DFT results

Ge₂Sb₂Te₅(0001) (P3̄m1) covered by Sr₄As₂O(101) (I4/mmm); r2SCAN+rVV10; interface separation energy: 0.607 J m⁻²; shortest interatomic distance across the interface: 2.63 Å; interface dipole (ID): -1.69 eV
TiN(100) (Fm3̄m) covered by Sc₂C(0001) (P3̄m1), fit 2; r2SCAN+rVV10; interface separation energy: 2.37 J m⁻²; shortest interatomic distance across the interface: 2.25 Å; contact potential Vc: 1.26 eV
MgO(100) (Fm3̄m) covered by Al(100) (Fm3̄m); r2SCAN+rVV10 (remark: this method failed a lab check: work of separation); interface separation energy: 0.549 J m⁻²
KLaO₂(101̄4) (R3̄m) covered by Sb₂Te(0001) (P3̄m1), fit 2; r2SCAN+rVV10 (remark: this method failed a lab check: work of separation); interface separation energy: 0.337 J m⁻²
Al₂O₃(0001) (R3̄c) covered by RuAl₂(101) (Fddd), fit 2; r2SCAN+rVV10; interface separation energy: 1.57 J m⁻²; shortest interatomic distance across the interface: 1.94 Å; interface dipole (ID): 1.10 eV
MnPS₃(001) (C2/m) covered by CaPtF₆(011̄2) (R3̄); r2SCAN+rVV10; interface separation energy: 0.188 J m⁻²; shortest interatomic distance across the interface: 2.82 Å; interface dipole (ID): 0.109 eV
Li₂Se(110) (Fm3̄m) covered by CaO(100) (Fm3̄m); r2SCAN+rVV10; interface separation energy: 0.459 J m⁻²; shortest interatomic distance across the interface: 1.88 Å; interface dipole (ID): -1.22 eV
P-3m1 Ni2In3(01-11) on P6/mmm MgB2(10-10), fit 3; r2SCAN+rVV10; interface separation energy: 2.20 J m⁻²; shortest interatomic distance across the interface: 2.01 Å; contact potential Vc: -0.452 eV
Fm-3m Pt(111) on Pm-3m YPd3(111), fit 2; r2SCAN+rVV10; interface separation energy: 4.10 J m⁻²; shortest interatomic distance across the interface: 2.78 Å; contact potential Vc: 1.57 eV
CaPtF₆(101̄1) (R3̄) covered by Ar(100) (Fm3̄m); r2SCAN+rVV10; interface separation energy: 0.109 J m⁻²; shortest interatomic distance across the interface: 3.07 Å; interface dipole (ID): -0.208 eV
GaSe(0001) (P6̄m2) covered by SnO₂(100) (P4₂/mnm); r2SCAN+rVV10; interface separation energy: 0.341 J m⁻²; shortest interatomic distance across the interface: 3.09 Å; interface dipole (ID): 0.889 eV
Au(001)/MgO(001); r2SCAN+rVV10 (remark: this method failed a lab check: a work of adhesion's change between two substrates); work of interfacial separation per unit area: 0.790 J m⁻²; min(W_sep, 2γ_metal): 0.793 J m⁻²; contact angle: 116 deg; vs experiment: Au on MgO: work of adhesion = 0.67 J/m² ((100) face, solid metal particles, ultrahigh vacuum, HRTEM particle shape)